reaction Ru(cod)(CO)3(g) + 8 NH3(g) → Ru(s) + 8 HCN(g) + 3 CO(g) + 14 H2(g), cod: 1,5-cyclooctadiene by ωB97M(2) with measured sublimation enthalpies (remark: the same calculation in ωB97M-V missed its lab check) => ΔH_298K for the reaction 16.08 eV
reaction MoO2Cl2(g) + 3/8 (CH3)2NNH2(g) → Mo(s) + 3/4 CO2(g) + 3/8 N2(g) + 2 HCl(g) + 1/2 H2O(g) by CCSD(T) with measured sublimation enthalpies => ΔH_298K for the reaction -0.26 eV
reaction Rh(hfac)(CO)2(g) + 2 CH3CH2OH(g) → Rh(s) + 2 CH2CO(g) + 3/2 C2H2(g) + 4 CO(g) + 6 HF(g), hfac: hexafluoroacetylacetonate by ωB97M-V with measured sublimation enthalpies (remark: this method missed its lab check) => ΔH_298K for the reaction 5.44 eV